Calculated properties

Q: What does r²SCAN+rVV10 give for GeIBr (Pnma)?
A: The density is 4.78 g/cm³ and the formation energy with respect to competing phases is 24 meV per atom.

Task: estimate the optB86b-vdW result for AlInBi2Se6 (#160).
Answer: formation energy per atom -0.48 eV/atom

Task: estimate the r²SCAN+rVV10 result for HgPt4S5 (P2/c).
Answer: formation energy per atom -0.46 eV/atom

Q: What does DFT (r2SCAN) give for CuLiCN2 (#49)?
A: The net magnetic moment μ is 0.00 μ_B/atom.

Q: What does r²SCAN, of the electrons alone, at long wavelengths give for Bi2Ba2O5 (#55)?
A: The RI is 2.500 and the linear birefringence is 0.058.

Task: estimate the r²SCAN+rVV10 result for Sn3S2Cl2 (#166).
Answer: formation energy per atom -0.71 eV/atom

Task: estimate the r²SCAN+rVV10 result for SrBa2Cl6 (#139).
Answer: frequency of the lowest-lying optical mode 50 cm⁻¹ and highest phonon frequency 218 cm⁻¹

Task: estimate the DFT (r2SCAN) result for Au5KP2 (#160).
Answer: formation energy per atom -0.07 eV/atom

Q: What does DFT (r2SCAN) give for Ag2Pd2Lu3La2 (#65)?
A: The calculated VBM–CBM gap is 0.00 eV.

Task: estimate the r²SCAN+D4 result for VCO4 (#35).
Answer: calculated minimum direct band gap 1.84 eV

Q: What does r²SCAN+rVV10 give for ZrAg2Br6 (#12)?
A: The net magnetic moment μ is 0.00 μ_B/atom.

Q: What does DFT (r2SCAN) give for BaPd2P2 (P4/mmm)?
A: The density is 6.53 g/cm³, the formation energy with respect to competing phases is -6 meV per atom, the atomization energy per atom is 4.31 eV/atom and the electronic density of states at the Fermi level N(E_F) is 0.20 per eV per atom.